[one-shot HSE06 on r²SCAN+rVV10 orbitals and geometries] Pbcn Hf₀.₅Zr₀.₅O₂ (011) slab in vacuum (7 cation layers), indices in the a, b, c = 4.9, 5.7, 5.2 Å setting, Hf/Zr alternating plane by plane, adsorbate-free (remark: not checked against measurements): E_surf (mean of both faces) = 1.59 J m-2, relative energy with the bulk monoclinic (P21/c) phase set to zero = 625.0 meV per cation, total energy of the corresponding bulk phase relative to the bulk m-phase (P21/c) = 82.2 meV per cation
[r²SCAN+rVV10] free-standing HfO₂ slab (parent phase: monoclinic P21/c, orientation: (001), cation layers: 3), pristine surface (remark: not checked against measurements; it may have no barrier to the lower form; only metastable): E_surf (mean of both faces) = 2.24 J m-2, relative energy with the bulk monoclinic (P21/c) phase set to zero = 1228.0 meV per cation, energy relative to the most stable structure found for this film = 173 meV per cation, size of the vacuum-level shift from one face to the other = 0.24 eV
[PBEsol on r²SCAN+rVV10 geometries] 10-cation-layer rutile (P42/mnm) TiO₂(001) slab in vacuum, double-sided adsorption, 2 H₂O per side per (2×2) cell of 84 Å² (remark: the same calculation in r2SCAN+rVV10 missed its lab check): E_surf (mean of both faces, relative to the crystal and free H2O at 0 K) = 0.83 J m-2, ΔE_ads per H₂O vs. the bare slab (exothermic if negative) = -1.259 eV
[PBEsol on r²SCAN+rVV10 geometries] slab model of the orthorhombic Pca21 ZrO₂ (100) surface (free-standing, 6 cation layers), bulk P along [001], H₂O surface density of 3 per 26 Å² on each of the two faces (remark: the same calculation in r2SCAN+rVV10 missed its lab check): E_surf (mean of both faces, relative to the crystal and free H2O at 0 K) = -0.55 J m-2, ΔE_ads per H₂O vs. the bare slab (exothermic if negative) = -1.074 eV
[r²SCAN+rVV10//rev-vdW-DF2] IrSi (space group Pnma), (111) surface, outer planes as cut: Si/Ir/Ir/Si at depths of 0.0/0.8/1.1/1.9 Å, axes: 5.6 × 3.3 × 6.3 Å (remark: not checked against measurements; the surface reconstructs far from this termination): E_surf = 2.69 J m-2
[PBEsol on r²SCAN+rVV10 geometries] free-standing (0001) film of 10 cation layers cut from layered hexagonal (P63/mmc) ZnO, indexed with a = 3.4 Å, b = 3.4 Å, c = 4.4 Å, no adsorbates (remark: not checked against measurements): E_surf (mean of both faces) = 0.47 J m-2, total energy with respect to the bulk wurtzite structure (space group P63mc) = 181.6 meV per cation, energy of the crystal that it was cut from relative to the bulk wurtzite (P63mc) phase = 122.7 meV per cation, size of the vacuum-level shift from one face to the other = 0.00 eV
[PBEsol on r²SCAN+rVV10 geometries] free-standing (001) nanosheet of β-Ga₂O₃ (C2/m) containing 6 layers of cations, hkl for a 12.2 × 3.0 × 5.8 Å cell, 2×1 in-plane cell, +4 HF per face per 37 Å² (remark: not checked against measurements): E_surf (mean of both faces, relative to the crystal and free HF at 0 K) = -0.96 J m-2, energy relative to the bulk β (C2/m) phase and free HF at 0 K = -185.4 meV per cation, ΔE_ads per HF vs. the bare slab (exothermic if negative) = -1.380 eV
[r²SCAN on r²SCAN+rVV10 geometries] cubic MgO (110) slab model (rock salt, Fm-3m, 10 cation layers, no substrate), biaxially strained by -2%, no adsorbates (remark: not checked against measurements): E_surf (mean of both faces, relative to the equally strained crystal) = 2.57 J m-2, energy relative to the bulk rock salt (Fm-3m) phase without strain = 405.1 meV per cation, energy of the equally strained crystal that it was cut from relative to the bulk rock salt (Fm-3m) phase without strain = 23.7 meV per cation, size of the vacuum-level shift from one face to the other = 0.00 eV